First-principles data

Q: What does DFT-r2SCAN give for Ir1 N8 Ni3 Se8 Zr8 (space group R-3m)?
A: The rigidity modulus is 56 GPa and the E-modulus is 147 GPa.

Task: estimate the DFT-r2SCAN result for Co1 Ga4 Ni3 (space group Im-3m).
Answer: rigidity modulus 60 GPa and E-modulus 162 GPa

Task: estimate the DFT-r2SCAN result for Cu9 Sn8 (space group Fmm2).
Answer: rigidity modulus 43 GPa and E-modulus 111 GPa

Q: What does DFT-r2SCAN give for Cs2 F5 Gd1 H1 Na1 (space group P3m1)?
A: The rigidity modulus is 19 GPa and the E-modulus is 47 GPa.

Q: What does r²SCAN+rVV10 give for KZrBi (space group I4/mmm)?
A: The rigidity modulus is 17 GPa and the E-modulus is 43 GPa.

Task: estimate the DFT-r2SCAN result for Ga1 S2 Y1 (space group R-3m).
Answer: rigidity modulus 29 GPa and E-modulus 71 GPa

Task: estimate the r²SCAN+rVV10 result for La1 Ru2 Si2 (space group I4/mmm).
Answer: rigidity modulus 82 GPa and E-modulus 203 GPa

Task: estimate the r²SCAN+rVV10 result for Al2 K1 Mg2 Sb1 Te4 (space group C2).
Answer: rigidity modulus 9 GPa and E-modulus 24 GPa

Task: estimate the DFT-r2SCAN result for Ge16 Hf15 Sn1 (space group Cm).
Answer: rigidity modulus 50 GPa and E-modulus 133 GPa

Q: What does DFT-r2SCAN give for Li1 O2 Sc1 (space group R-3m)?
A: The rigidity modulus is 70 GPa and the E-modulus is 176 GPa.

Task: estimate the DFT-r2SCAN result for Ag3 Cl2 F2 (space group P-1).
Answer: rigidity modulus 7 GPa and E-modulus 19 GPa

Q: What does DFT-r2SCAN give for Hf1 N2 Sc1 (space group I4_1/amd)?
A: The rigidity modulus is 190 GPa and the E-modulus is 454 GPa.

Q: What does DFT-r2SCAN give for Al1 Mn1 W8 (space group Cmmm)?
A: The rigidity modulus is 129 GPa and the E-modulus is 333 GPa.

Task: estimate the r²SCAN+rVV10 result for Cd3 Cl2 S2 (space group R-3m).
Answer: rigidity modulus 20 GPa and E-modulus 51 GPa

Task: estimate the DFT-r2SCAN result for CoAs (space group P63/mmc).
Answer: rigidity modulus 85 GPa and E-modulus 214 GPa

Task: estimate the r²SCAN+rVV10 result for Cs6AgI5 (space group P-3m1).
Answer: rigidity modulus 9 GPa and E-modulus 21 GPa

Task: estimate the DFT-r2SCAN result for Au1 Te2 Y1 (space group P3m1).
Answer: rigidity modulus 15 GPa and E-modulus 42 GPa

Task: estimate the r²SCAN+rVV10 result for Cs3 Na1 Se1 (space group Pm-3m).
Answer: rigidity modulus 4 GPa and E-modulus 10 GPa

Task: estimate the r²SCAN+U result for BaLa2NiO5 (space group Immm).
Answer: rigidity modulus 54 GPa and E-modulus 141 GPa

Task: estimate the DFT-r2SCAN result for Be1 Ge3 Ni5 (space group P6_3/mcm).
Answer: rigidity modulus 41 GPa and E-modulus 115 GPa

Task: estimate the DFT-r2SCAN result for Al1 O28 Si7 Tc1 Y7 (space group P1).
Answer: rigidity modulus 60 GPa and E-modulus 152 GPa

Q: What does DFT-r2SCAN give for Be18 Hf17 Nb1 Sc1 Te18 (space group Pmm2)?
A: The rigidity modulus is 31 GPa and the E-modulus is 77 GPa.

Q: What does DFT-r2SCAN give for Ba5PtAuAl18 (space group Cm)?
A: The rigidity modulus is 38 GPa and the E-modulus is 94 GPa.

Q: What does r²SCAN+rVV10 give for Ba2 H2 Te1 (space group I4/mmm)?
A: The rigidity modulus is 19 GPa and the E-modulus is 49 GPa.

Q: What does r²SCAN+rVV10 give for Pa1 Rb1 Sb2 (space group R-3m)?
A: The rigidity modulus is 17 GPa and the E-modulus is 44 GPa.

Task: estimate the DFT-r2SCAN result for Al2 Co2 La1 (space group I4/mmm).
Answer: rigidity modulus 41 GPa and E-modulus 100 GPa

Q: What does DFT-r2SCAN give for N4 Re2 Zn1 (space group Pnnm)?
A: The rigidity modulus is 86 GPa and the E-modulus is 222 GPa.

Q: What does DFT-r2SCAN give for Co4 Mn2 Nb1 Sb4 (space group P4/mmm)?
A: The rigidity modulus is 34 GPa and the E-modulus is 86 GPa.

Task: estimate the DFT-r2SCAN result for Al4 As1 P3 (space group P6_3mc).
Answer: rigidity modulus 48 GPa and E-modulus 122 GPa

Task: estimate the DFT-r2SCAN result for N2 O2 Ti3 (space group R-3m).
Answer: rigidity modulus 51 GPa and E-modulus 128 GPa

Task: estimate the r²SCAN+rVV10 result for Al1 Cu4 Ga3 Te8 (space group C2).
Answer: rigidity modulus 28 GPa and E-modulus 72 GPa

Task: estimate the r²SCAN+U result for Bi6 Mg26 O43 Th4 (space group P-1).
Answer: rigidity modulus 74 GPa and E-modulus 181 GPa